{"formula": "IrPt", "sg": "C2/m, no. 12", "case": "(100) slab, 4.5 Å thick layer", "xc": "PBE", "γ_surf [J m⁻²]": 1.86}
{"formula": "1T-IrTe₂", "case": "(101̄0) slab, 6.8 Å thick layer", "xc": "optB88-vdW", "γ_surf [J m⁻²]": 0.73}
{"formula": "InGaNAs", "sg": "P3m1, no. 156", "case": "(112̄0) slab, 5.3 Å thick layer", "xc": "PBE", "remark": "doubtful: it includes the strain energy of another functional's geometry", "γ_surf [J m⁻²]": -0.04}
{"formula": "epsilon-Cu3Sn", "sg": "Pmmn", "case": "(100) surface, 8.5 Å film", "xc": "PBEsol", "γ_surf [J m⁻²]": 1.09}